First-principles data

Formula	Method	Energy change from the start [eV]
Si: silicon with 3 B and 1 Ga added, and 3 Si removed, in charge state −1, structure 73f6d1	PBEsol	0.14